1. La4N2Se3 (C2/c), small electron polaron: r²SCAN+rVV10 (remark: no self-trapped carrier was found) trapping energy 0.00 eV
2. Cd4TeSe3 (P-43m), self-trapped hole (STH): r²SCAN+rVV10 (remark: no self-trapped carrier was found) trapping energy 0.00 eV
3. triclinic silver dimolybdate, self-trapped hole (STH): r²SCAN trapping energy 0.35 eV, level above valence band 0.90 eV, distortion energy 0.55 eV, hopping barrier 0.17 eV
4. Bi4O7 (P-1), self-trapped hole (STH): r²SCAN trapping energy 0.40 eV, level above valence band 0.98 eV, distortion energy 0.58 eV, hopping barrier 0.11 eV
5. ScAgP2S6 (P-31c), self-trapped hole (STH): r²SCAN+rVV10 trapping energy 0.20 eV, level above valence band 0.57 eV, distortion energy 0.37 eV
6. C16H15NO3S2 (P-1), self-trapped hole: r²SCAN+rVV10 trapping energy 0.14 eV, level above valence band 0.39 eV, distortion energy 0.25 eV
7. Zn2Li3SbO6 (C2/m), small electron polaron: r²SCAN trapping energy 0.17 eV, level below conduction band 1.82 eV, distortion energy 1.65 eV, hopping barrier 0.17 eV
8. smirnite (Bi2O5Te), small electron polaron: r²SCAN+rVV10 trapping energy 0.02 eV, level below conduction band 0.76 eV, distortion energy 0.74 eV
9. W2Ag3Na3O6F6 (R-3), self-trapped hole (STH): r²SCAN trapping energy 0.71 eV, level above valence band 1.50 eV, distortion energy 0.79 eV
10. gallium germanium telluride (R-3m), small electron polaron: r²SCAN+rVV10 (remark: no self-trapped carrier was found) trapping energy 0.00 eV
11. In4CdP4Se (R3m), small electron polaron: r²SCAN+rVV10 (remark: no self-trapped carrier was found) trapping energy 0.00 eV
12. Bi4Au3Sm3 (I-43d), self-trapped hole (STH): r²SCAN+rVV10 (remark: no self-trapped carrier was found) trapping energy 0.00 eV
13. Mg4TeSe3 (R3m), small electron polaron: r²SCAN+rVV10 (remark: no self-trapped carrier was found) trapping energy 0.00 eV
14. Ba2Ga6O11 (Pnnm), self-trapped hole: r²SCAN trapping energy 0.99 eV, level above valence band 2.23 eV, distortion energy 1.24 eV
15. ZnCdSe2 (Pmn21), small electron polaron: r²SCAN+rVV10 (remark: no self-trapped carrier was found) trapping energy 0.00 eV
16. strontium zinc oxide (Pnma), small electron polaron: r²SCAN (remark: no self-trapped carrier was found) trapping energy 0.00 eV
17. Cd4OS3 (Pmn21), self-trapped hole (STH): r²SCAN (remark: no self-trapped carrier was found) trapping energy 0.00 eV
18. SnAu2BaS4 (C2221), self-trapped hole (STH): r²SCAN+rVV10 (remark: no self-trapped carrier was found) trapping energy 0.00 eV
19. rock-salt PbSe (Fm-3m), self-trapped hole: r²SCAN+rVV10 (remark: no self-trapped carrier was found) trapping energy 0.00 eV
20. aluminum antimonide, self-trapped hole (STH): r²SCAN+rVV10 (remark: no self-trapped carrier was found) trapping energy 0.00 eV
21. ZnAs2 (P43212), self-trapped electron: r²SCAN (remark: no self-trapped carrier was found) trapping energy 0.00 eV
22. MoW7Se16 (P-6m2), small electron polaron: r²SCAN+rVV10 (remark: no self-trapped carrier was found) trapping energy 0.00 eV
23. chalcopyrite-type CuPN2, small electron polaron: r²SCAN (remark: no self-trapped carrier was found) trapping energy 0.00 eV
24. PbTeO3 (P41), self-trapped hole: r²SCAN trapping energy 0.41 eV, level above valence band 1.41 eV, distortion energy 1.00 eV, hopping barrier 0.13 eV